Computed values

* GaAl2PSb2 [P3m1], substitutional zinc impurity at the aluminum site (ZnAl) (next to 4 Sb), 1 in 18: r²SCAN substitution energy 0.59 eV
* TiTa6W [Pm-3], Mn substituting for Ti, 1 in 4: r2SCAN+rVV10 substitution energy -0.15 eV
* CaCo2BP [I4mm], substitutional iron impurity at the cobalt site (FeCo), 1 in 10: r²SCAN substitution energy 0.41 eV
* thorium(IV) phosphide (Th3P4) [I-43d], substitutional selenium impurity at the phosphorus site (SeP), 1 in 16: DFT-LDA substitution energy -0.66 eV
* alpha-molybdenum diboride [P6/mmm], substitutional gallium impurity at the molybdenum site (GaMo), 1 in 8: PBEsol+D3(BJ) substitution energy 2.87 eV
* 2H epsilon-gallium selenide, substitutional boron impurity at the selenium site (BSe) (site 1 of 2), 1 in 16: r2SCAN+D3(BJ) (remark: doubtful) substitution energy 4.28 eV
* Mg2Cd2Se3Te [C2], Cl substituting for Se (site 2 of 2), 1 in 12: HSE (remark: doubtful: it includes the strain energy of another functional's geometry) substitution energy 1.02 eV
* NbTi5Si6 [Immm], substitutional arsenic impurity at the silicon site (AsSi) (site 1 of 3), 1 in 12: GGA-PBEsol substitution energy 0.16 eV
* Au7In6Sn2 [R3], substitutional germanium impurity at the tin site (GeSn) (10-fold site), 1 in 4: PET-OMAD-S (machine-learned potential) substitution energy 0.16 eV
* Ti5V7 [P-3m1], substitutional zirconium impurity at the titanium site (Zr_Ti) (next to 6 V), 1 in 15: r2SCAN+SOC (remark: doubtful: it includes the strain energy of another functional's geometry) substitution energy 0.11 eV
* Cd3Zn4Te7 [P1], substitutional bismuth impurity at the tellurium site (BiTe) (site 3 of 7), 1 in 14: r²SCAN (remark: doubtful) substitution energy 2.01 eV
* CaAl2O4 [P21/m], Sc substituting for Ca, 1 in 4: r2SCAN+D3(BJ)-ATM substitution energy 1.68 eV
* Ru2Al3 [I4/mmm], substitutional niobium impurity at the ruthenium site (NbRu), 1 in 10: r²SCAN substitution energy 1.80 eV
* ZrTiPd2Cu2In2 [P-4m2], substitutional hafnium impurity at the zirconium site (HfZr), 1 in 4: r²SCAN substitution energy 0.20 eV
* Sc6As2P3S [P-1], Zr substituting for Sc (next to 1 As, 3 P and 2 S), 1 in 18: HSE (remark: doubtful: it includes the strain energy of another functional's geometry) substitution energy 0.76 eV
* h-TiAl2, substitutional zirconium impurity at the titanium site (ZrTi), 1 in 12: MACE-MPA-0 (machine-learned potential) substitution energy -0.11 eV